| Crystal | Symmetry | System | Method | Largest spin moment on one atom [μB] |
|---|---|---|---|---|
| CaCuPtO4 | Imma | Cl substituting for O (4-fold site), 1 in 16 | r²SCAN | 0.525 |
| molybdenum(III) bromide (MoBr₃) | Pmmn | - | mBEEF | 2.171 |